DFT-HSE06 run on wurtzite aluminum nitride (#186), boron–lithium defect pair (B_{Al}–Li_{Al}) finished: (0/1-) charge transition level above the VBM = 1.17 eV, (0/1-) charge transition level below the CBM = 4.43 eV, (1-/2-) charge transition level above the VBM = 2.08 eV, (1-/2-) charge transition level below the CBM = 3.52 eV
r2SCAN with HSE06 band edges run on TbSF (#129), missing terbium atom (v_{Tb}) (remark: further charges may be stable; 4f levels left out) finished: (1+/1-) charge transition level above the VBM = 0.92 eV, (1+/1-) charge transition level below the CBM = 1.25 eV, (1-/2-) charge transition level above the VBM = 1.01 eV, (1-/2-) charge transition level below the CBM = 1.17 eV, (2-/3-) charge transition level above the VBM = 1.16 eV, (2-/3-) charge transition level below the CBM = 1.02 eV
r2SCAN+rVV10 with HSE06 band edges run on CdZnTe2 (Cm), Al on Zn's site, site 2a at 0.75 0 0.25 finished: (1+/0) charge transition level above the VBM = 1.82 eV, (1+/0) charge transition level below the CBM = 0.01 eV
r2SCAN+rVV10 with HSE06 band edges run on AuPS4 (P-1), Br on S's site, site 2i at 0.33 0.97 0.83 finished: (1+/0) charge transition level above the VBM = 0.78 eV, (1+/0) charge transition level below the CBM = 1.08 eV, (0/1-) charge transition level above the VBM = 1.46 eV, (0/1-) charge transition level below the CBM = 0.40 eV
DD-RSH-CAM run on ZnPt3O6 (#65), missing oxygen atom (v_{O}), 8p site (0.21, 0.37, 0) (remark: further charges may be stable) finished: (0/1-) charge transition level above the VBM = 0.30 eV, (0/1-) charge transition level below the CBM = 1.06 eV, (1-/2-) charge transition level above the VBM = 1.25 eV, (1-/2-) charge transition level below the CBM = 0.11 eV
DFT-HSE06 run on 3C-silicon carbide (#216), oxygen–phosphorus defect pair (O_{C}–P_{Si}) finished: (3+/2+) charge transition level above the VBM = 0.31 eV, (3+/2+) charge transition level below the CBM = 1.92 eV, (2+/1+) charge transition level above the VBM = 1.03 eV, (2+/1+) charge transition level below the CBM = 1.20 eV
r2SCAN with HSE06 band edges run on Na3AsS3 (sodium thioarsenite) (#198), arsenic-on-sodium antisite (As_{Na}), Wyck. 4a, frac. coords. 0.31 0.31 0.31 (remark: further charges may be stable) finished: (2+/0) charge transition level above the VBM = 1.45 eV, (2+/0) charge transition level below the CBM = 1.98 eV
DFT-HSE06 run on InGaN2 (#122), magnesium replacing indium (Mg_{In}) finished: (0/1-) charge transition level above the VBM = 0.04 eV, (0/1-) charge transition level below the CBM = 1.45 eV
DFT-HSE06 run on Bi4Ge3O12 (bismuth germanate) (#220), nickel replacing germanium (Ni_{Ge}) finished: (2-/3-) charge transition level above the VBM = 4.72 eV, (2-/3-) charge transition level below the CBM = 0.24 eV
r2SCAN with HSE06 band edges run on LiNbO3-type magnesium titanate (#161), missing titanium atom (v_{Ti}) (remark: further charges may be stable) finished: (0/3-) charge transition level above the VBM = 2.11 eV, (0/3-) charge transition level below the CBM = 3.00 eV, (3-/4-) charge transition level above the VBM = 2.18 eV, (3-/4-) charge transition level below the CBM = 2.93 eV
r2SCAN with HSE06 band edges run on La2WO6 (#31), oxygen interstitial (O_{i}) (remark: further charges may be stable) finished: (0/1-) charge transition level above the VBM = 1.74 eV, (0/1-) charge transition level below the CBM = 2.60 eV, (1-/2-) charge transition level above the VBM = 1.94 eV, (1-/2-) charge transition level below the CBM = 2.40 eV
r2SCAN with HSE06 band edges run on CdPdF6 (#148), lithium replacing cadmium (Li_{Cd}) (remark: further charges may be stable) finished: (0/1-) charge transition level above the VBM = 1.36 eV, (0/1-) charge transition level below the CBM = 2.72 eV
r2SCAN with HSE06 band edges run on Cu2CdGeTeS3 (#8), fluorine replacing tellurium (F_{Te}) finished: (1+/1-) charge transition level above the VBM = 0.81 eV, (1+/1-) charge transition level below the CBM = 0.39 eV
DFT-HSE06 run on double perovskite barium indium tantalate, indium-on-barium antisite (In_{Ba}) (remark: further charges may be stable) finished: (1+/1-) charge transition level above the VBM = 2.40 eV, (1+/1-) charge transition level below the CBM = 3.48 eV, (1-/3-) charge transition level above the VBM = 5.15 eV, (1-/3-) charge transition level below the CBM = 0.73 eV
DFT-HSE06 run on BiMgVO5 (#14), vanadium-on-magnesium antisite (remark: further charges may be stable) finished: (3+/2+) charge transition level above the VBM = 0.71 eV, (3+/2+) charge transition level below the CBM = 3.69 eV, (2+/1+) charge transition level above the VBM = 1.67 eV, (2+/1+) charge transition level below the CBM = 2.73 eV, (1+/0) charge transition level above the VBM = 3.44 eV, (1+/0) charge transition level below the CBM = 0.96 eV
DFT-HSE06 run on Mg2Ga2SeS4 (#164), fluorine replacing sulfur (F_{S}), 2d site at (1/3, 2/3, 0.81) finished: (1+/1-) charge transition level above the VBM = 0.73 eV, (1+/1-) charge transition level below the CBM = 0.61 eV